DFT results

According to HSE06, the (100) surface of BaAuZn2Si (space group I4mm) (8.8 Å film) has an electronic DOS in a window of about ±0.2 eV centered on the Fermi energy of 0.386 states/eV per atom.
According to r2SCAN, the (100) surface of CrRu3 (space group Imm2) (6.7 Å film) (remark: doubtful: the cells may be in different spin or electronic states, so their differences needn't come from the stated change) has an electronic DOS in a window of about ±0.2 eV centered on the Fermi energy of 1.007 states/eV per atom.
At the AM05 level, a (001) slab of orthorhombic CaZnSn intermetallic (space group Pnma) (slab thickness = 7.9 Å) shows an electronic DOS in a window of about ±0.2 eV centered on the Fermi energy of 0.207 states/eV per atom.
At the r2SCAN level, rhombohedral Pb2TaRuO6 (lead tantalum ruthenium oxide) (space group R-3) shows an electronic DOS in a window of about ±0.2 eV centered on the Fermi energy of 0.334 states/eV per atom, a near-EF spin polarization of -99.91 % and a largest local spin magnetic moment μ_spin of 0.680 μB.
At the PBEsol level, a (110) slab of tetragonal Co2Pt3 intermetallic (space group I4/mmm) (slab thickness = 7.6 Å) shows an electronic DOS in a window of about ±0.2 eV centered on the Fermi energy of 1.319 states/eV per atom, a near-EF spin polarization of -51.66 % and a largest local spin magnetic moment μ_spin of 2.035 μB.
At the MS-B86bl level, rhombohedral Ca2BiSb (calcium bismuth antimonide) (space group R3m) shows an electronic DOS in a window of about ±0.2 eV centered on the Fermi energy of 0.137 states/eV per atom.
According to BEEF-vdW, the (100) surface of YRu2Ge2 (space group I4/mmm) (8.4 Å film) has an electronic DOS in a window of about ±0.2 eV centered on the Fermi energy of 0.857 states/eV per atom.
According to PBEsol, a (11-20) slab of trigonal Pt3NiAl5 intermetallic (space group P3m1) (slab thickness = 4.1 Å) (remark: doubtful) has an electronic DOS in a window of about ±0.2 eV centered on the Fermi energy of 0.561 states/eV per atom.